crystal & space group & method & result \\
\hline
BiAgLi2 & F-43m & PBE & magnetic moment 0.00 μB per atom \\
VKF3 & P6_3/mmc & PBE & site magnetic moment (max.) 1.97 μB; saturation magnetic polarisation Js 0.00 T; energy by which FM order is favored over the best competing order -235 meV per magnetic atom \\